Simulation summary

We ran DFT (PBEsol) on Au3TeSe3Br (R3m) (remark: doubtful: it relaxed to a cell whose proportions differ from the given one's by over 8%) and found that its formation energy is 0.05 eV/atom. When Ti9Zn3CN2 (P-3m1) is calculated with r2SCAN meta-GGA, the formation energy is -0.86 eV/atom.